According to rev-vdW-DF2, an ordered monolayer of the thiol C12H10S (R-SH → RS* + H*, R = biphenyl-4-yl, H* on a surface anion) on clean GaN(10-10) surface (molecules packed at 3.04 per nm², 1 to a cell) (remark: not checked against measurements) has a reaction energy per molecule (from the uncoated surface and the gas, negative if favourable) of -3.39 eV and a reaction energy per area (from the uncoated surface and the gas, negative if favourable) of -10.3 eV/nm².